non-crystalline Hf0.85Lu0.09Sr0.06O1.9 / r2SCAN+rVV10 (remark: a learned potential made the glass) / mean Born charge of Hf: 4.93 e / mean Born charge of Lu: 3.78 e / mean Born charge of O: -2.47 e / mean Born charge of Sr: 2.66 e
non-crystalline Si0.77B0.23O1.89 / r2SCAN+rVV10 (remark: a learned potential made the glass) / mean Born charge of B: 2.20 e / mean Born charge of O: -1.57 e / mean Born charge of Si: 3.21 e
non-crystalline hafnium scandium aluminum oxynitride (Sc/(Hf+Sc+Al) = 0.28, Al/(Hf+Sc+Al) = 0.05, N/(N+O) = 0.5) / r2SCAN+rVV10 (remark: a learned potential made the glass) / mean Born charge of Al: 2.95 e / mean Born charge of Hf: 4.74 e / mean Born charge of N: -3.29 e / mean Born charge of O: -2.67 e / mean Born charge of Sc: 3.76 e
non-crystalline Sn0.76Zn0.14In0.1Ox / r2SCAN+rVV10 (remark: a learned potential made the glass) / mean Born charge of In: 3.42 e / mean Born charge of O: -2.10 e / mean Born charge of Sn: 4.13 e / mean Born charge of Zn: 2.25 e
non-crystalline Zn0.65Ge0.25W0.1O1.45 / r2SCAN+rVV10 (remark: a learned potential made the glass) / mean Born charge of Ge: 3.34 e / mean Born charge of O: -1.91 e / mean Born charge of W: 5.04 e / mean Born charge of Zn: 2.19 e
amorphous Si52H48 at 2.115 g/cm³ / r2SCAN+rVV10 (remark: a learned potential made the glass) / mean Born charge of H: -0.61 e / mean Born charge of Si: 0.56 e
amorphous Si52B28Ge12Sr8 oxide / r2SCAN+rVV10 (remark: a learned potential made the glass) / mean Born charge of B: 2.23 e / mean Born charge of Ge: 3.23 e / mean Born charge of O: -1.62 e / mean Born charge of Si: 3.24 e / mean Born charge of Sr: 2.41 e
non-crystalline As0.45Se0.38S0.17 / r2SCAN+rVV10 (remark: a learned potential made the glass) / mean Born charge of As: 1.54 e / mean Born charge of S: -1.42 e / mean Born charge of Se: -1.17 e
non-crystalline Al0.49Y0.29Hf0.22O1.61 / r2SCAN+rVV10 (remark: a learned potential made the glass) / mean Born charge of Al: 2.80 e / mean Born charge of Hf: 4.62 e / mean Born charge of O: -2.15 e / mean Born charge of Y: 3.72 e
non-crystalline silicon oxynitride (N/(N+O) = 0.13) / r2SCAN+rVV10 (remark: a learned potential made the glass) / mean Born charge of N: -1.94 e / mean Born charge of O: -1.66 e / mean Born charge of Si: 3.18 e
non-crystalline Sn0.56Mg0.23Zn0.16W0.05O1.66 / r2SCAN+rVV10 (remark: a learned potential made the glass) / mean Born charge of Mg: 2.18 e / mean Born charge of O: -2.02 e / mean Born charge of Sn: 3.99 e / mean Born charge of W: 5.57 e / mean Born charge of Zn: 2.17 e
non-crystalline Nb0.78La0.22O2.28 / r2SCAN+rVV10 (remark: a learned potential made the glass) / mean Born charge of La: 4.65 e / mean Born charge of Nb: 5.93 e / mean Born charge of O: -2.47 e
non-crystalline In0.86Zn0.14Ox / r2SCAN+rVV10 (remark: a learned potential made the glass) / mean Born charge of In: 3.27 e / mean Born charge of O: -2.18 e / mean Born charge of Zn: 2.15 e
amorphous Zn76Ga24 oxide / r2SCAN+rVV10 (remark: a learned potential made the glass) / mean Born charge of Ga: 2.81 e / mean Born charge of O: -2.01 e / mean Born charge of Zn: 2.08 e
non-crystalline silicon boron magnesium aluminum oxynitride (B/(Si+B+Mg+Al) = 0.22, Mg/(Si+B+Mg+Al) = 0.18, Al/(Si+B+Mg+Al) = 0.1, N/(N+O) = 0.2) / r2SCAN+rVV10 (remark: a learned potential made the glass) / mean Born charge of Al: 2.75 e / mean Born charge of B: 1.99 e / mean Born charge of Mg: 2.06 e / mean Born charge of N: -1.99 e / mean Born charge of O: -1.72 e / mean Born charge of Si: 3.14 e
non-crystalline silicon oxynitride (N/(N+O) = 0.19) / r2SCAN+rVV10 (remark: a learned potential made the glass) / mean Born charge of N: -1.97 e / mean Born charge of O: -1.70 e / mean Born charge of Si: 3.19 e